Calculated properties

compound & space group & method & net spin moment [μ_B/atom] \\
\hline
hexagonal AlO(NO₃) & P6₃ & r²SCAN+rVV10 & 0.0 \\